Computed values

Q: What does RPBE on rescaled r²SCAN geometries give for the substitutional-interstitial Ru-O pair (Ru on the Mo site) in Mo (#229) (supercell of 108 sites, pair distance 4.84 Å, 1 shared host neighbour, O with 6 neighbouring Mo) (remark: not checked against measurements; the interaction reaches far, so further shells and periodic images may matter)?
A: The E$_{b}$ (positive if bound) is 0.215 eV.

Task: estimate the PBEsol on r²SCAN geometries result for K incorporated on the W sublattice ($\mathrm{K_{W}}$) in WSi$_{2}$ (#139) (Δμ$_{i}$ ≤ 0 and vacancy E$_{f}$ ≥ 0 as the only bounds on the rich limits, no limits from other compounds) (remark: not checked against measurements; may not be converged with the cell's size).
Answer: solution energy of K under W-rich conditions, relative to bulk K 7.70 eV and solution energy of K under Si-rich conditions, relative to bulk K 6.36 eV